First-principles data

Task: estimate the optB86b-vdW result for the AbbA BaaB-stacked GaSe-type In₂SeTe bilayer, upper layer Te-In-In-Se and lower layer Se-In-In-Te from the bottom (sites lettered from the bottom, anions in capitals) (remark: not checked against measurements).
Answer: E_VBM − E_vac (top side) -5.662 eV and CBM vs. vacuum (top surface) -4.836 eV

Task: estimate the DFT (LDA) result for a bilayer of SnSSe (Se-Sn-S from the bottom) on SnSSe (S-Sn-Se from the bottom) in AbC AbC stacking (sites lettered from the bottom, anions in capitals) (remark: not checked against measurements).
Answer: E_VBM − E_vac (top side) -6.362 eV and CBM vs. vacuum (top surface) -5.631 eV

Q: What does optB86b-vdW give for a parallel bilayer of CdI2-type ZnCl2 on GaS in AbbA CaB stacking (sites lettered from the bottom, anions in capitals, strained to a common lattice) (remark: not checked against measurements)?
A: The E_VBM − E_vac (top side) is -6.327 eV and the CBM vs. vacuum (top surface) is -3.819 eV.

Task: estimate the r2SCAN+rVV10 result for ZrSSe (Se-Zr-S upward) on SnS₂, AbC AcB stacked heterobilayer (sites lettered from the bottom, anions in capitals, strained to a common lattice) (remark: not checked against measurements).
Answer: VBM at Γ relative to the vacuum level above -6.116 eV, VBM weight on layer 1 from the bottom 0.00 %, VBM weight on layer 2 from the bottom 100 %, vacuum-aligned CBM at M (top-side vacuum reference) -5.268 eV, wavefunction weight on layer 1 from the bottom at the conduction band edge E_c 30 % and wavefunction weight on layer 2 from the bottom at the conduction band edge E_c 70 %